DFT results

## tolbachite (cupric chloride) [C2/m, #12]
r2SCAN+U+rVV10 results
mean Cu spin moment together with the spin it induces in its surroundings: 1 Bohr magnetons

## CaMg6Ga6 [Immm, #71]
DFT (r2SCAN) results
NN Ga–Ga separation: 2.75 Å
minimum Mg–Ga interatomic distance: 2.80 Å
NN Mg–Mg separation: 2.90 Å
minimum Ca–Mg interatomic distance: 3.34 Å

## Ba4CaZr5O15 [P4/mmm, #123]
DFT (r2SCAN) results
K/G: 1.78
longitudinal sound velocity: 7.01 km/s
shear wave velocity: 3.98 km/s
Debye-averaged speed of sound: 4.42 km/s
Debye temperature: 538 K
minimum lattice thermal conductivity: 1.4 W/(m K)

## C24H40N2O4 [P-1, #2]
r2SCAN+rVV10 results
mean atomic volume: 7.9 A^3/atom